Calculated properties

| compound | case | theory | result |
|---|---|---|---|
| CH3C(CH)CH adsorbate on the Al/Rh-terminated RhAl(110) facet | - | rev-vdW-DF2 | shortest bond from adsorbate C to surface Rh 2.08 Å; shortest bond from adsorbate C to surface Al 2.00 Å; longest C-H bond length within the adsorbate 1.12 Å; longest C-C bond length within the adsorbate 1.51 Å |
| CH3CHOH adsorbed on Rh(111) already carrying 6.0 Cl adatoms per square nanometre | 1.01 nm² cell | rev-vdW-DF2 | shortest bond from adsorbate C to surface Rh 2.11 Å; shortest bond from adsorbate O to surface Rh 2.16 Å; longest C-H bond length within the adsorbate 1.11 Å; C-C bond length within the adsorbate 1.50 Å; C-O bond length within the adsorbate 1.45 Å; O-H bond length within the adsorbate 1.00 Å |
| CHNH adsorbed on RhSi(011) (MnP type, b < a < c setting) with Si termination | - | rev-vdW-DF2 | shortest bond from adsorbate C to surface Rh 2.00 Å; shortest bond from adsorbate N to surface Si 1.84 Å; C-H bond length within the adsorbate 1.10 Å; C-N bond length within the adsorbate 1.32 Å; N-H bond length within the adsorbate 1.02 Å |